When SrH$_{2}$CdO$_{2}$Cl$_{2}$ (P3m1) is calculated with mBEEF (remark: doubtful), the hole mass (harmonic mean over directions) is 3.375 m_e.
We ran HSE06 hybrid DFT on K$_{2}$PbBi$_{2}$ (Ibam) (remark: doubtful) and found that its theoretical band gap is 0.3 eV.